{"formula": "rutile GeO2", "sg": "P42/mnm", "case": "N on O's site, net spin 1 μB at charge 0 and 0 μB at charge -1", "xc": "DFT (r2SCAN)", "remark": "such values missed their lab check", "relaxation energy (charge 0, from the geometry of charge -1) [eV]": 1.06, "Huang Rhys factor (charge 0, from the geometry of charge -1)": 19, "effective phonon energy (charge 0, along the 0/-1 configuration coordinate) [meV]": 48, "relaxation energy (charge -1, from the geometry of charge 0) [eV]": 1.09, "Huang Rhys factor (charge -1, from the geometry of charge 0)": 19, "effective phonon energy (charge -1, along the 0/-1 configuration coordinate) [meV]": 51}
{"formula": "non-crystalline In–Ga–Zn oxide with [In]:[Ga]:[Zn] = 2:1:3", "case": "In atom (bonded to 5 O and 1 H; to 6 O without the defect; 1.96 Å from the defect) at an O vacancy holding one H (charge +1; as H on metal; the missing O was bonded to 1 In, 1 Ga and 1 Zn; nearest metals Zn at 1.9 Å, In at 2.2 Å, In at 3.0 Å, Zn at 3.1 Å and Zn at 3.1 Å)", "xc": "HSE06 on r2SCAN geometries", "remark": "such values missed their lab check, which had only other elements; a learned potential made the glass; includes a lasting rearrangement of the glass", "quadrupole coupling C_Q of ¹¹⁵In [MHz]": -278}
{"formula": "CoSi (cobalt monosilicide)", "sg": "P2_13, cubic", "case": "free-standing 0.76 nm thick (111) film, 12 atomic layers, unlike faces with the top one Co-terminated and cut 0.71 Å above the next Si layer, with 3 Cl atoms/nm² adsorbed in an ordered layer on the top face", "xc": "RPBE on rescaled r2SCAN geometries", "remark": "functionals differ widely on its moments", "largest atomic magnetic moment [μB]": 0.72, "lowest atomic magnetic moment (negative if opposed to the largest) [μB]": -0.34, "net sum of the atomic magnetic moments (per 25-atom cell) [μB]": 4.37}
{"formula": "gaseous ClCN", "case": "name: cyanogen chloride", "xc": "binary-encounter-Bethe (BEB) theory on G0W0 levels//ωB97X-D3(BJ)", "remark": "not checked against measurements", "total electron-impact ionization cross section at 15 eV [Å²]": 0.393, "total electron-impact ionization cross section at 20 eV [Å²]": 1.70, "total electron-impact ionization cross section at 30 eV [Å²]": 3.76, "total electron-impact ionization cross section at 50 eV [Å²]": 5.63, "total electron-impact ionization cross section at 70 eV [Å²]": 6.12, "total electron-impact ionization cross section at 100 eV [Å²]": 6.06}